DFT results

According to r²SCAN, quasi-harmonic to first order, cubic Cr3O12Sc2 (Ia-3d, #230) has an average Grüneisen parameter at 300 K (r2SCAN) of 0.35 and a (∂P/∂T)_V at 300 K (r2SCAN) of 0.70 MPa/K.